Simulation summary

1. CrZn3 (space group I4/mmm), spins ferromagnetic: MS0 total magnetic moment per atom 0.8 μB per atom
2. Rb$_2$CuNiF$_6$ (space group Fm$\bar{3}$m, cubic): TASK total magnetic moment per atom 0.2 μB per atom